Calculated properties

Task: estimate the RPBE + transition-state theory with a kT/h prefactor result for a Si dangling bond back-bonded to three N atoms near the interface of Si3N4 on the polar faces of Al0.25Ga0.75N (1.0 Å into the amorphous Si3N4 from interface 2, the N face, (000-1), of Al0.25Ga0.75N against Si3N4, total charge 0, reaction: among the atoms of Si• + HCl, a step that breaks N-Si and Si-H and forms N-H and Si-Cl) (remark: one path at one site in one model; a more direct path may be much lower; not checked against measurements).
Answer: log10 of the ZPE-corrected forward rate constant in s⁻¹ at 125 °C -1.2 and log10 of the ZPE-corrected forward rate constant in s⁻¹ at 400 °C 4.8